Simulation summary

[HSE06] N on O's site with added H near the interface of amorphous Al2O3 on β-Ga2O3(-201), 3.3 Å on the β-Ga₂O₃ side of interface 1 (remark: one site in one model; not checked against measurements): binding energy (positive if bound) relative to interstitial H 4.3 Å into the β-Ga2O3 (Fermi level at mid-gap of β-Ga2O3) = 1.32 eV, binding energy (positive if bound) relative to interstitial H 4.3 Å into the β-Ga2O3 (Fermi level at the CBM of β-Ga2O3) = 2.00 eV